DFT results

BaDyS2 in Fd-3m, no. 227 by PBEsol (remark: 4f moments left out) → magnetic moment 0.00 μB/atom
MgGa2 in P6_3/mmc, no. 194 by r2SCAN → magnetic moment 0.00 μB/atom
ScRu3C in Pm-3m by r2SCAN → magnetic moment 0.00 μB/atom
SrPd2Si2 in I4/mmm by r2SCAN → magnetic moment 0.00 μB/atom
Li2ZnSe2 in R3m, no. 160 by r2SCAN → magnetic moment 0.00 μB/atom
Ba2HfO4 in I4/mmm, no. 139 by HSE06 → magnetic moment 0.00 μB/atom
Ba2SrCa in Fm-3m, no. 225 by r2SCAN → magnetic moment 0.00 μB/atom
NiWO4 in P2/c by r2SCAN+U → magnetic moment 0.00 μB/atom
LiNi3H4 in Pm-3m by PBE → magnetic moment 0.00 μB/atom
Sn2NbS2 in R3m, no. 160 by r2SCAN → magnetic moment 0.00 μB/atom
Ca2WO2N2 in Imma, no. 74 by r2SCAN → magnetic moment 0.00 μB/atom
scheelite-type NaBiW2O8 in I-4, no. 82 by r2SCAN+rVV10 → magnetic moment 0.00 μB/atom